| Compound | Space group | System | Theory | Spin population summed over all Mn atoms [electrons] | Spin population summed over all Si atoms [electrons] |
|---|---|---|---|---|---|
| diamond cubic Si | Fd-3m | interstitial Mn, charge +2, spin 5/2, about Td symmetry | HSE06 | 4.19 | 0.81 |